First-principles data

Compound; Space group; Case; Method; Result
LaYAu2Bi4; P4mm; +1% uniaxial strain along [100]; PBEsol; "lattice parameter c 9.602 Å; volumetric mass density 11.57 g/cm³; average nearest-neighbour interatomic distance 3.106 Å; shortest bond length from Bi to its first coordination sphere 2.943 Å; longest Bi bond length in the first coordination shell 3.874 Å; average transverse strain -0.375 %"
HgZnSnS4; I-4; -1.5% uniaxial strain along [110]; PBEsol; "lattice parameter c 10.74 Å; volumetric mass density 5.165 g/cm³; average nearest-neighbour interatomic distance 2.370 Å; shortest bond length from Sn to its first coordination sphere 2.418 Å; longest Sn bond length in the first coordination shell 2.419 Å; average transverse strain 0.380 %"
rhombohedral InGa2AlO6; R3, no. 146; -3% uniaxial strain along [11-20]; PBEsol; "lattice parameter c 13.69 Å; volumetric mass density 6.280 g/cm³; average nearest-neighbour interatomic distance 1.915 Å; shortest bond length from Ga to its first coordination sphere 1.916 Å; longest Ga bond length in the first coordination shell 2.155 Å; average transverse strain 1.016 %"
hexagonal Ta2NbN3; P-6, no. 174; -1% biaxial strain in the (10-10) plane; PBEsol; "lattice parameter c 2.867 Å; volumetric mass density 12.38 g/cm³; average nearest-neighbour interatomic distance 2.066 Å; shortest bond length from N to its first coordination sphere 2.024 Å; longest N bond length in the first coordination shell 2.158 Å; strain perpendicular to the (10-10) plane 0.752 %"